DFT results

Ir3Ti (L12) at Ti richness 0.05 by PBE surface energies in the Wulff construction -> exposure percentage of the dominant crystal planes 86.1 %
RhBe (B2) at Be richness 0.6 by PBE surface energies in the Wulff construction -> exposure percentage of the dominant crystal planes 77.9 %
NiSi2 (C1) at Si richness 0.7 by PBE (five facets) -> exposure percentage of the dominant crystal planes 57.9 %, mean work function 4.65 eV, spread of work function values 177 meV
AgMg (B2) system at a degree of Mg richness of 0.1 by PBE surface energies in the Wulff construction -> exposure percentage of the dominant crystal planes 77.9 %
TaC (B1) system at a degree of C richness of 0 by PBE (five facets) -> exposure percentage of the dominant crystal planes 96.7 %, mean work function 3.65 eV, averaged surface stress 4.45 N/m
TiRu (B2) system at a degree of Ru richness of 0 by PBE (five facets) -> exposure percentage of the dominant crystal planes 68.3 %, mean work function 3.42 eV, averaged surface stress 2.21 N/m